Computed values

TaNbCo$_{2}$Si$_{2}$ (P$\bar{4}$m2), biaxial ε$_{∥}$ = +1.5%, (001) plane
functional: LDA
theoretical minimum vertical band gap: 1.163 eV

RbLiCdS$_{2}$ (I$\bar{4}$m2)
functional: PBEsol
lowest q = 0 optical phonon frequency ν$_{opt}$ (minus sign if imaginary): 52.37 cm^-1
mean electronic dielectric constant ε$_{∞}$: 4.619
κ$_{l}$,avg (300 K): 1.207 W/(m K)
in-plane (⊥ c) lattice thermal conductivity at 300 K: 1.467 W/(m K)
lattice thermal conductivity κ$_{L}$ along c at 300 K: 0.688 W/(m K)
lattice thermal conductivity (κ$_{xx}$ + κ$_{yy}$ + κ$_{zz}$)/3 at 300 K with one isotope per element: 1.217 W/(m K)

In2Sb2Te3Se3 (Pm)
functional: rVV10
average distance from Te to its 3 nearest neighbors: 3.017 Å
average distance from Se to its 3 nearest neighbors: 2.862 Å

TaNbGe$_{2}$Si$_{2}$ (C2/m)
functional: r2SCAN
room-temperature resistivity: 11.7 μΩ cm

Mg$_{2}$NiGa$_{3}$ (Pmm2)
functional: r2SCAN
average volume per atom: 16.6 Å^3/atom

NaHCl$_{2}$ (Pnnm)
functional: LDA
average volume per atom: 19.1 Å^3/atom

Ti$_{3}$SnO$_{8}$ (P$\bar{4}$3m)
functional: rigid-ion Morse (force field)
lowest q = 0 optical phonon frequency ν$_{opt}$ (minus sign if imaginary): -311.5 cm^-1

YCo4Ga (F-43m), -3% uniaxial strain along [001]
functional: HSE06
theoretical VBM–CBM gap: 0.00 eV